Formula & Symmetry & Theory & Remark & Energy of mixing from TiS2 and TiO2 in the P-3m1 structure [meV/atom] \\
\hline
monoclinic Ti$_{3}$S$_{2}$O$_{4}$ & C2/m & vdW-DF2 & doubtful: the cell and its end members may not have kept one structure & 8.476 \\